| Compound | Space group | Theory | vL (polycrystal) [km s⁻¹] | Transverse sound velocity vt of the polycrystalline aggregate [km s⁻¹] | Debye temperature derived from elastic moduli [K] |
|---|---|---|---|---|---|
| cubic IrNbPb | F-43m | LDA | 4.422 | 2.120 | 260.6 |
| Hf8FeCoZn2 | I4/mmm | r2SCAN | 4.092 | 2.259 | 282.9 |
| Fe4PdNi5 | Pmmm | r2SCAN | 5.784 | 2.985 | 440.1 |
| cubic N4Ta2Zn | Fd-3m | PBEsol | 6.264 | 3.519 | 512.6 |
| tetragonal CuNi4 | I4/mmm | r2SCAN | 5.969 | 3.180 | 480.3 |
| orthorhombic CoCu2Ni3 | Pmn21 | r2SCAN | 5.643 | 2.834 | 426.9 |
| zincblende BaS | - | PBEsol | 3.232 | 1.046 | 102.0 |
| cubic BCo6Sn2 | Fm-3m | MACE-MPA-0 (machine-learned potential) | 5.350 | 2.690 | 391.7 |
| PbSiO3 | Pm-3m | AM05 | 6.590 | 3.816 | 583.7 |
| monoclinic Co7IrNi2 | C2/m | PBEsol | 6.047 | 3.269 | 490.5 |
| monoclinic AlAsGaInP2 | C2 | r2SCAN | 5.647 | 3.202 | 373.4 |
| La4AlInO | I4mm | PBEsol | 3.571 | 1.614 | 178.3 |